First-principles data

formula & functional & theoretical direct band gap [eV] \\
\hline
lanarkite-type dilead molybdate & HSE06 & 4.07 \\